When a Ga atom (bonded to 4 O; 3.03 Å from the defect) at interstitial H (charge +1; as a hydroxyl; nearest metals In at 2.6 Å, In at 2.7 Å, Ga at 3.0 Å, Ga at 3.1 Å and Zn at 3.1 Å) in amorphous InGaZnO4 with a low mass density of 5.24 g cm⁻³ is calculated with r²SCAN (remark: such values missed their lab check; a learned potential made the glass), the ⁷¹Ga quadrupole coupling constant (C_Q) is -15.5 MHz and the EFG asymmetry parameter η is 0.63.
When the Re(hcp)/W(bcc) interface in the (0001)/(110) orientation (listed bottom to top, common cell with 15:14 surface unit cells, peak strain 0.7%, successive crystals' close-packed directions rotated 11°) is calculated with r²SCAN + Landauer transport (remark: this method missed its lab check; an idealized interface; may not be converged), the Sharvin-corrected specific resistance is 1.21 fΩ m², the 1 − T̄ for electrons incident from the lower Re (T̄ = mean transmission probability) is 69.3 %, the mean probability of electron backscattering into the upper W for incidence from that side is 42.6 % and the areal Landauer conductance is 0.4640 ×10¹⁵ S/m².
When a Ga atom (bonded to 4 O; 3.57 Å from the defect) at an O vacancy (charge 0; the missing O was bonded to 3 Ga; nearest metals Ga at 1.1 Å, Ga at 1.7 Å, Ga at 2.6 Å, Ga at 3.1 Å and Ga at 3.5 Å) in amorphous Ga2O3 (a-Ga2O3) is calculated with r²SCAN (remark: not checked against measurements; a learned potential made the glass; with the core hole its sign may differ), the Ga 1s binding energy shift in the initial-state approximation, relative to the Ga mean in the pristine film is 0.43 eV and the ΔEB(Ga 1s, initial state) with respect to the same site in the defect-free cell is 0.12 eV.
When a surface Ru atom (bonded to 6 Al and 4 Ru, and to S and O of the adsorbate; 0.1 Å above the adsorbate-free surface's top heavy atom) beside reacted SOCl2 (split into OS (on Al and Ru) and 2 × Cl (on Al and Ru)) on clean (110)-oriented RuAl surface (coverage 1.00 × 10¹⁴ cm⁻²) is calculated with PBEsol ΔSCF on r²SCAN+rVV10 geometries (remark: its lab check passed, but had no case like this; its calibration, in a metal, may not carry over; other products may be lower), the EB(Ru 3d5/2) (EF = 0, calibrated to one experimental line) is 279.04 eV.
When the electron-attachment-induced fragmentation of vapor-phase AlF3(C2H4) into AlF2(C2H4)⁻ and neutral F is calculated with r²SCAN-D4//ωB97X-D3(BJ) (remark: not checked against measurements), the thermochemical reaction threshold ΔE(0 K) is 4.41 eV.
We ran r²SCAN+rVV10 on a surface Rh atom (bonded to 9 Rh, and to Co of the adsorbate; level with the adsorbate-free surface's top heavy atom) beside the adsorbed product of the step CoCp(CO)2 → Co(C5H5)(CO)* + CO* on bare Rh(111) (coverage 1.01 per nm²) (remark: the product may have lower forms) and found that its shortest Rh-Rh bond distance is 2.64 Å, its longest Rh-Rh bond distance is 2.71 Å and its bond length between surface Rh and adsorbate Co is 2.40 Å.
We ran r²SCAN on Cl replacing Ti at the (113) twin boundary in C54-phase TiSi2 (area per solute 0.72 nm², axis convention a < b < c) (remark: not checked against measurements; a lower, rearranged form isn't counted; the fracture surfaces are metastable) and found that its Rice-Wang ΔW_sep per solute, no solute migration to a better surface site after cleavage (< 0 embrittling) is -2.17 eV, its change in work of separation per area, solute retained at the site exposed by cleavage is -0.49 J/m^2 and its ΔE_seg,surf vs substitutional site in bulk TiSi2, as-cleaved solute position, negative if bound is -5.26 eV.
We ran scalar-relativistic Hartree-Fock on the isolated neutral Ti–Pb diatomic system (lowest-energy state found, with respect to the isolated atoms) (remark: not checked against measurements) and found that its energy relative to the separated atoms at R = 0.3 Å is 10118.3 eV, its energy relative to the separated atoms at R = 0.35 Å is 6779.3 eV, its energy relative to the separated atoms at R = 0.4 Å is 4648.3 eV, its energy relative to the separated atoms at R = 0.45 Å is 3289.9 eV, its energy relative to the separated atoms at R = 0.5 Å is 2400.6 eV and its energy relative to the separated atoms at R = 0.6 Å is 1346.3 eV.
When interstitial B at the Σ3 (111)[1-10] symmetric tilt grain boundary in RhAl with the CsCl structure (one segregated atom for every 0.61 nm² of boundary) is calculated with r²SCAN (remark: not checked against measurements; the fracture surfaces are metastable), the change in ideal work of separation per segregant atom, Rice-Wang thermodynamic model, segregant at its most favourable site on either fracture surface (negative if embrittling) is -1.12 eV, the change in the Griffith work of interfacial separation due to the solute (most stable site on either fracture surface) is -0.29 J/m^2 and the surface segregation energy from an interstitial site in bulk RhAl, solute at its most stable site on either fracture surface (negative if bound) is -4.50 eV.
When solid Ti(C4H10Se)2Cl4 (C4H10Se has SMILES CC[Se]CC) (molecular crystal, sp. gr. P21/c, Z(primitive) = 4) is calculated with rev-vdW-DF2, the mean Ti-Cl bond length is 2.277 Å, the mean Ti-Se bond length is 2.781 Å, the smallest intermolecular Cl–H separation is 2.76 Å, the smallest intermolecular Cl–C separation is 3.53 Å and the minimum intermolecular H–H distance is 2.38 Å.
We ran CCSD(T)//ωB97X-D3(BJ) on the electron-attachment-induced fragmentation of vapor-phase IrCl2(OH) into IrCl(OH)⁻ and neutral Cl (remark: not checked against measurements; a ground state's spin is unsure) and found that its thermochemical reaction threshold ΔE(0 K) is 0.12 eV.
We ran optB88-vdW//rev-vdW-DF2 on the SiH3N(CH3)2 adsorbate on the NiSi(111) slab with mixed Ni–Si termination and a pre-existing adlayer of 1.7 CH2CHCH2 units per nm² (lateral cell area: 1.16 nm²) (remark: the same calculation in rev-vdW-DF2 missed its lab check on clean surfaces; an adsorbed state may be short-lived) and found that its ΔE_ads (negative for stable adsorption) is -0.86 eV.
We ran r²SCAN+rVV10 on an inhibitor layer of aniline (bound by aniline → C6H6N* + ½ H2) on clean cobalt (0001) surface (A = 1.47 nm², θ = 0.7 molecules nm⁻²) and found that its mean d(N-Co) of the bonds to the surface is 2.03 Å, its mean d(C-Co) of the bonds to the surface is 2.16 Å, its mean Bader charge of the largest adsorbed fragment of a molecule is -0.96 e and its supercell dipole moment change from the uninhibited surface, positive when the positive end points to the vacuum is 0.73 e Å.
We ran r²SCAN+rVV10//rev-vdW-DF2 on an adlayer of cod on Al-terminated θ-CuAl2(001) (1.83 nm² cell, cod: 1,5-cyclooctadiene) (remark: not checked against measurements) and found that its adsorption energy per adsorbate averaged over the adlayer, 0.5 per square nanometre, negative if bound is -1.44 eV, its adsorption energy per adsorbate averaged over the adlayer, 1.1 per square nanometre, negative if bound is -1.48 eV, its adsorption energy per adsorbate averaged over the adlayer, 1.6 per square nanometre, negative if bound is -1.41 eV, its adsorption energy per adsorbate averaged over the adlayer, 2.2 per square nanometre, negative if bound is -1.37 eV, its adsorption energy per adsorbate averaged over the adlayer, 2.7 per square nanometre, negative if bound is -1.33 eV and its adsorption energy per adsorbate averaged over the adlayer, 3.3 per square nanometre, negative if bound is -1.20 eV.
When the reaction Ru(dmbd)(CO)3 → C9H9O3Ru* + H* (by C-H scission; Ru(dmbd)(CO)3 = tricarbonyl(2,3-dimethylbutadiene)ruthenium) at a full inhibitor layer of pyridine (bound by pyridine → pyridine*; 2.5 per nm²) on clean ruthenium (0001) surface (slab cell with a surface area of 1.57 nm²) is calculated with r²SCAN+rVV10, the Bader net atomic charge of the reacting Ru at the saddle point is 0.12 e, the Bader net atomic charge of the reacting C at the saddle point is -0.29 e and the Bader net atomic charge of the reacting H at the saddle point is -0.03 e.
When W (Im-3m) (in shear on (001) along [100], other stresses relaxed) is calculated with r²SCAN, the relative change in shear-plane spacing at 21% shear strain is 2.3 %, the relative change in shear-plane spacing at 23.7% shear strain is 3.5 %, the relative change in shear-plane spacing at 24.5% shear strain is 4.0 %, the relative change in shear-plane spacing at 25.4% shear strain is 5.1 %, the relative change in shear-plane spacing at 26.2% shear strain is 8.9 % and the relative change in shear-plane spacing at 28% shear strain is 30.3 %.
When the reaction MoF6 → MoF5* + F* at a full inhibitor layer of ethanol (bound by EtOH + OH* → C2H5O* + H2O; 5.4 per nm²), less one molecule per cell, on a-Al2O3 with an OH site density of 7.2 sites/nm² (slab cell with a surface area of 1.11 nm²) is calculated with rev-vdW-DF2//r²SCAN+rVV10 (remark: not checked against measurements; one patch of a glass that a learned potential made; the slab has a lower form), the ΔE‡ relative to the separated reactants is 0.75 eV, the energy barrier with respect to the adsorbed state is 1.46 eV and the change in transition-state energy due to the inhibitor (inhibited − uninhibited, most favorable site on each) is 2.18 eV.
We ran RPBE-D3//r²SCAN+rVV10 on AlMe3 adsorbed on amorphous SiO2 with 4.1 OH per nm² (molecular adsorbate, areal density 0.69 nm⁻²) (remark: the same calculation in r2SCAN+rVV10 missed its lab check; one small patch, and a learned potential made the glass; the surface is metastable, as it has a lower form; at best metastable, as a reacted form is lower in r2SCAN+rVV10) and found that its adsorption energy relative to ½ Al2Me6 is -0.47 eV.
When shear displacement of 1/2[1-10] across the (111) slip plane in InAs (No. 216) (shuffle set, 2% biaxial compressive strain in the slip plane) is calculated with r²SCAN (remark: not checked against measurements), the γ_usf, relaxed parallel as well as perpendicular to the slip plane is 724 mJ/m² and the normalized displacement at the GSFE curve maximum, with sideways relaxation also allowed is 0.5.
We ran TASK on r²SCAN+rVV10 geometries on tetragonal (P4mm) KNbO3(001) sandwiched between short-circuited Au(001) electrodes (17 cation planes thick, ending in NbO2, fcc Au strained to fit the film, abrupt single-domain model) (remark: not checked against measurements; sensitive to the k-mesh; carriers spilled into the film in r2SCAN+rVV10, so barriers and fields reflect a pinned band edge, not the interface) and found that its out-of-plane electric field E_film (negative if opposed to the polarization P) is -0.1 MV/cm.
We ran optB88-vdW on rev-vdW-DF2 geometries on an ordered monolayer of the phosphonic acid C8H19O3P (R-PO(OH)2 → RPO3* + H2, R = octyl) on bare Cu(100) (4.51 molecules per nm², 2 per cell) (remark: not checked against measurements) and found that its reaction energy per molecule relative to the uncoated surface and gas-phase molecules (negative = favorable) is -1.98 eV.
When the reaction Mo(NMe2)4 → MoC8H24N4* (in which the surface's N-Si bond parts; Mo(NMe2)4 = tetrakis(dimethylamido)molybdenum) on NH2/NH-terminated amorphous Si3N4 (4.3 NH2/nm², 4.3 NH/nm²) (slab cell with a surface area of 1.16 nm²) is calculated with rev-vdW-DF2//r²SCAN+rVV10 (remark: r2SCAN+rVV10 missed its lab check on barriers; a structure isn't fully relaxed; its edge-sharing tetrahedra may be unusually reactive; one patch of a glass that a learned potential made; the adsorbed and transition states count from slightly different forms of the surface; the slab has a lower form), the energy barrier with respect to the adsorbed state is 1.52 eV.
When a shorted MIM capacitor with a wurtzite Al0.67Sc0.33N(0001) dielectric and W(110) electrodes (film thickness: 6 cation planes, alloy order: zigzag minority-cation chains, electrodes: bcc W strained to the film, interfaces: abrupt, single domain) is calculated with TASK on r²SCAN+rVV10 geometries (remark: the same calculation in HSE06 missed its lab check; the film is so thin that its interfaces distort its middle), the Φn (P pointing away from the interface) is 1.22 eV, the electron Schottky barrier height with polarization pointing toward the interface is 1.88 eV, the Φp (P pointing away from the interface) is 2.73 eV and the p-type Schottky barrier with polarisation pointing towards the interface is 2.08 eV.
When H⁻ production by DEA to gas-phase AsH2(NH2) with AsH(NH2) as the neutral fragment is calculated with CCSD(T)//ωB97X-D3(BJ) (remark: not checked against measurements), the thermochemical reaction threshold ΔE(0 K) is 2.18 eV.